Simulation summary

At the DFT-HSE06 level, SrPdP2O7 in #74 shows a calculated least direct gap of 2.55 eV and a calculated band gap with spin-orbit coupling of 2.55 eV.
At the r²SCAN+rVV10 level, C33H34BLiN2O6 in P1 shows a calculated least direct gap of 3.77 eV.
At the DFT-HSE06 level, ordered EuI1.5Br0.5 in #156 shows a calculated least direct gap of 3.06 eV and a calculated band gap with spin-orbit coupling of 2.72 eV.
According to DFT-HSE06, MoO2(NO3)2 in #14 has a calculated least direct gap of 4.32 eV and a calculated band gap with spin-orbit coupling of 4.31 eV.
At the DFT-HSE06 level, PaIO6 in #148 shows a calculated least direct gap of 4.30 eV, a calculated band gap with spin-orbit coupling of 4.06 eV and a calculated least direct gap with spin-orbit coupling of 4.21 eV.
At the DFT-HSE06 level, Cs2NiPd3F12 in #12 shows a calculated least direct gap of 2.41 eV.
When CuTa2O6 (phase not stated) is measured, the band gap is 2.4 eV. At the DFT-HSE06 level, CuTa2O6 in #2 shows a calculated least direct gap of 4.16 eV and a calculated band gap with spin-orbit coupling of 3.93 eV.
According to DFT-HSE06, SrSiP2 in #15 has a calculated least direct gap of 1.60 eV and a calculated band gap with spin-orbit coupling of 1.56 eV.